## carbon dioxide (R-3m, #166)
mTASK results
photon energy at which the absorption coefficient reaches 10 μm⁻¹: 10.32 eV
reflectance R at λ = 589 nm: 2.735 %
refractive index at 589 nm: 1.396
extinction coefficient k at 589 nm: 0.000
refractive index at 193 nm: 1.494
extinction coefficient k at 193 nm: 0.000
experimental value: CO2 (solid, Pa-3): refractive index 1.41 (at 589 nm)

## InGa3PSb3 (Amm2), -1.5% biaxial strain in the (100) plane
HSE06 results
photon energy at which the absorption coefficient reaches 10 μm⁻¹: 2.021 eV
reflectance R at λ = 589 nm: 39.26 %
refractive index at 589 nm: 4.264
refractive index at 193 nm: 1.156
extinction coefficient k at 193 nm: 2.667

## Sc4In3N7 (I4/mmm, #139), external pressure of 3 GPa
PBEsol results
photon energy at which the absorption coefficient reaches 10 μm⁻¹: 2.580 eV
reflectance R at λ = 589 nm: 30.16 %
refractive index at 589 nm: 3.388
extinction coefficient k at 589 nm: 0.387
refractive index at 193 nm: 2.636
extinction coefficient k at 193 nm: 1.690

## Li2HgSiSe4 (Pmn2_1, #31)
PBEsol results
photon energy at which the absorption coefficient reaches 10 μm⁻¹: 2.271 eV
reflectance R at λ = 589 nm: 28.46 %
refractive index at 589 nm: 3.261
extinction coefficient k at 589 nm: 0.278
refractive index at 193 nm: 2.133
extinction coefficient k at 193 nm: 1.722

## CdZn3O4 (R-3m), +2% biaxial strain in the (0001) plane
HSE06 results
photon energy at which the absorption coefficient reaches 10 μm⁻¹: 3.585 eV
reflectance R at λ = 589 nm: 14.04 %
refractive index at 589 nm: 2.199
extinction coefficient k at 589 nm: 0.001
refractive index at 193 nm: 2.244
extinction coefficient k at 193 nm: 0.682

## Zn3CrO6 (R3)
r2SCAN results
photon energy at which the absorption coefficient reaches 10 μm⁻¹: 1.254 eV
reflectance R at λ = 589 nm: 31.11 %
refractive index at 589 nm: 2.915
refractive index at 193 nm: 1.489
extinction coefficient k at 193 nm: 0.941

## Ag2HfWO6 (R3, #146)
HSE06 results
remark: doubtful: two programs disagree under PBEsol
photon energy at which the absorption coefficient reaches 10 μm⁻¹: 4.097 eV
reflectance R at λ = 589 nm: 12.87 %
refractive index at 589 nm: 2.119
extinction coefficient k at 193 nm: 0.740

## AgAlGeS4 (I-4), -1% uniaxial strain along [001]
r2SCAN results
photon energy at which the absorption coefficient reaches 10 μm⁻¹: 3.241 eV
reflectance R at λ = 589 nm: 19.18 %
refractive index at 589 nm: 2.558
extinction coefficient k at 589 nm: 0.000
refractive index at 193 nm: 2.252
extinction coefficient k at 193 nm: 1.510

## Ca2Si3O8 (C2/m), -0.5% biaxial strain in the (001) plane
PBEsol results
photon energy at which the absorption coefficient reaches 10 μm⁻¹: 6.229 eV
reflectance R at λ = 589 nm: 9.127 %
refractive index at 589 nm: 1.866
extinction coefficient k at 589 nm: 0.000
refractive index at 193 nm: 2.211
extinction coefficient k at 193 nm: 0.175

## PbGeO3 (Pmmn)
r²SCANh results
photon energy at which the absorption coefficient reaches 10 μm⁻¹: 4.618 eV
reflectance R at λ = 589 nm: 14.48 %
refractive index at 589 nm: 2.228
extinction coefficient k at 589 nm: 0.000
refractive index at 193 nm: 2.148
extinction coefficient k at 193 nm: 1.060
experimental value: PbGeO3 (phase not stated): refractive index 2.042 (mean index)

## Cs2CdSbH (P2_1/m, #11)
mBJ results
photon energy at which the absorption coefficient reaches 10 μm⁻¹: 2.365 eV
reflectance R at λ = 589 nm: 23.01 %
refractive index at 589 nm: 2.844
extinction coefficient k at 589 nm: 0.003
refractive index at 193 nm: 1.255
extinction coefficient k at 193 nm: 1.392

## CaCu2GeSe4 (I-4, #82)
PBEsol results
photon energy at which the absorption coefficient reaches 10 μm⁻¹: 1.018 eV
reflectance R at λ = 589 nm: 22.65 %
refractive index at 589 nm: 2.479
extinction coefficient k at 589 nm: 0.847
refractive index at 193 nm: 1.867
extinction coefficient k at 193 nm: 1.851

## Pb2SnO4 (I4/mmm), at 3 GPa
TASK results
photon energy at which the absorption coefficient reaches 10 μm⁻¹: 3.819 eV
reflectance R at λ = 589 nm: 16.04 %
refractive index at 589 nm: 2.336
extinction coefficient k at 589 nm: 0.000
refractive index at 193 nm: 2.508
extinction coefficient k at 193 nm: 1.375
experimental value: Pb2SnO4 (lead-tin yellow type I, P42/mbc) at ambient pressure: refractive index 2.29 (at 589 nm)

## NaYSSe (R3m, #160), +3% shear, axes [0001] and [1-100]
PBEsol results
photon energy at which the absorption coefficient reaches 10 μm⁻¹: 2.795 eV
reflectance R at λ = 589 nm: 23.27 %
refractive index at 589 nm: 2.864
extinction coefficient k at 589 nm: 0.000
refractive index at 193 nm: 2.292
extinction coefficient k at 193 nm: 1.988

## MgPbP2 (I-42d, #122), uniaxially strained by +0.8% along [001]
r2SCAN results
photon energy at which the absorption coefficient reaches 10 μm⁻¹: 1.540 eV
reflectance R at λ = 589 nm: 36.09 %
refractive index at 589 nm: 3.147
extinction coefficient k at 589 nm: 1.581
refractive index at 193 nm: 1.523
extinction coefficient k at 193 nm: 2.174

## GeAsS3 (C2/m, #12), lattice fixed to that of SiAsS3
rev-vdW-DF2 results
photon energy at which the absorption coefficient reaches 10 μm⁻¹: 1.915 eV
reflectance R at λ = 589 nm: 41.65 %
refractive index at 589 nm: 4.464
refractive index at 193 nm: 1.530
extinction coefficient k at 193 nm: 1.750
experimental value: GeAsS3 (amorphous): refractive index 2.3 (at 632.8 nm, after light exposure, film under 100 nm thick, spectrophotometry)

## PdTeO3 (P2_1/m, #11), (001) plane strained biaxially by +2%
HSE12 results
photon energy at which the absorption coefficient reaches 10 μm⁻¹: 3.885 eV
reflectance R at λ = 589 nm: 14.89 %
refractive index at 589 nm: 2.257
extinction coefficient k at 589 nm: 0.000
refractive index at 193 nm: 2.602
extinction coefficient k at 193 nm: 1.516

## RhAsS (Pmn2_1, #31)
HSE06 results
photon energy at which the absorption coefficient reaches 10 μm⁻¹: 2.140 eV
reflectance R at λ = 589 nm: 44.51 %
refractive index at 589 nm: 4.977
extinction coefficient k at 589 nm: 0.388
refractive index at 193 nm: 1.775
extinction coefficient k at 193 nm: 2.596

## KVBr6 (F-43m, #216)
r2SCAN results
photon energy at which the absorption coefficient reaches 10 μm⁻¹: 0.936 eV
reflectance R at λ = 589 nm: 5.430 %
refractive index at 589 nm: 1.321
extinction coefficient k at 589 nm: 0.448
refractive index at 193 nm: 1.432
extinction coefficient k at 193 nm: 0.073

## Mg2PN3 (Cmce, #64)
HSE06 results
photon energy at which the absorption coefficient reaches 10 μm⁻¹: 6.384 eV
reflectance R at λ = 589 nm: 12.01 %
refractive index at 589 nm: 2.061
extinction coefficient k at 589 nm: 0.000
refractive index at 193 nm: 2.736
extinction coefficient k at 193 nm: 0.163

## SiCl4 (I-43m), at 1 GPa
DD-r²SCANH results
photon energy at which the absorption coefficient reaches 10 μm⁻¹: 10.35 eV
extinction coefficient k at 589 nm: 0.000
extinction coefficient k at 193 nm: 0.000

## lutetium(III) sulfide (R-3m, #166)
HSE06+D3 results
photon energy at which the absorption coefficient reaches 10 μm⁻¹: 3.987 eV
reflectance R at λ = 589 nm: 16.74 %
refractive index at 589 nm: 2.385
extinction coefficient k at 589 nm: 0.000
refractive index at 193 nm: 2.409
extinction coefficient k at 193 nm: 1.649

## LuScC3N6 (R3, #146)
HSE06 results
photon energy at which the absorption coefficient reaches 10 μm⁻¹: 4.645 eV
reflectance R at λ = 589 nm: 10.81 %
refractive index at 589 nm: 1.980
extinction coefficient k at 589 nm: 0.000
refractive index at 193 nm: 2.053
extinction coefficient k at 193 nm: 1.027

## lead metastannate (R-3c, #167)
rev-vdW-DF2 results
photon energy at which the absorption coefficient reaches 10 μm⁻¹: 3.077 eV
reflectance R at λ = 589 nm: 22.67 %
refractive index at 589 nm: 2.818
extinction coefficient k at 589 nm: 0.006
refractive index at 193 nm: 1.959
extinction coefficient k at 193 nm: 1.856

## SiNH6F (R3m, #160), external pressure of 0.5 GPa
B3PW91 results
photon energy at which the absorption coefficient reaches 10 μm⁻¹: 8.562 eV
reflectance R at λ = 589 nm: 4.197 %
refractive index at 589 nm: 1.515
extinction coefficient k at 589 nm: 0.000
refractive index at 193 nm: 1.670
extinction coefficient k at 193 nm: 0.000

## LiBSe2 (I-42d), -1.5% uniaxial strain along [001], other dimensions held
MS0 results
photon energy at which the absorption coefficient reaches 10 μm⁻¹: 4.491 eV
reflectance R at λ = 589 nm: 18.43 %
refractive index at 589 nm: 2.505
extinction coefficient k at 589 nm: 0.000
refractive index at 193 nm: 3.014
extinction coefficient k at 193 nm: 2.100

## PbS3 (P2_1/m, #11), external pressure of 1.5 GPa
TASK results
photon energy at which the absorption coefficient reaches 10 μm⁻¹: 1.208 eV
reflectance R at λ = 589 nm: 38.87 %
refractive index at 589 nm: 3.316
extinction coefficient k at 589 nm: 1.752
refractive index at 193 nm: 1.960
extinction coefficient k at 193 nm: 1.594

## HfSn4S4Se6 (P3m1, #156)
r²SCAN+D3(BJ) results
photon energy at which the absorption coefficient reaches 10 μm⁻¹: 2.162 eV
reflectance R at λ = 589 nm: 32.07 %
refractive index at 589 nm: 3.561
extinction coefficient k at 589 nm: 0.408
refractive index at 193 nm: 2.222
extinction coefficient k at 193 nm: 2.579

## CdZnS2 (Amm2, #38)
HSE06 results
photon energy at which the absorption coefficient reaches 10 μm⁻¹: 3.357 eV
reflectance R at λ = 589 nm: 21.74 %
refractive index at 589 nm: 2.746
extinction coefficient k at 589 nm: 0.055
refractive index at 193 nm: 2.094
extinction coefficient k at 193 nm: 1.937

## B4BiAsSb2 (Amm2, #38), (001) plane strained biaxially by +0.8%
B3PW91 results
photon energy at which the absorption coefficient reaches 10 μm⁻¹: 3.519 eV
reflectance R at λ = 589 nm: 29.33 %
refractive index at 589 nm: 3.362
extinction coefficient k at 589 nm: 0.033
refractive index at 193 nm: 2.726
extinction coefficient k at 193 nm: 3.519

## lead orthogermanate (I4/mmm, #139)
DD-RSH-CAM results
photon energy at which the absorption coefficient reaches 10 μm⁻¹: 3.775 eV
reflectance R at λ = 589 nm: 18.07 %
refractive index at 589 nm: 2.479
extinction coefficient k at 589 nm: 0.000
refractive index at 193 nm: 2.546
extinction coefficient k at 193 nm: 1.152

## Pb2P2O7 (C2/m)
mBJ results
photon energy at which the absorption coefficient reaches 10 μm⁻¹: 5.536 eV
reflectance R at λ = 589 nm: 7.464 %
refractive index at 589 nm: 1.752
extinction coefficient k at 589 nm: 0.000
refractive index at 193 nm: 2.221
extinction coefficient k at 193 nm: 0.426